DFT results

Within RPBE ΔSCF on r²SCAN+rVV10 geometries, a surface W atom (bonded to 10 W, and to F of the adsorbate; 0.1 Å above the adsorbate-free surface's top heavy atom; one of 2 alike) beside adsorbed atomic F on clean W(110) (coverage 0.88 × 10¹⁴ cm⁻²) (remark: its lab check passed, but had no case like this) is found to have an EB(W 4f7/2) (EF = 0, calibrated to one experimental line) of 31.42 eV and a W 4f7/2 BE shift from the substrate signal of 0.03 eV.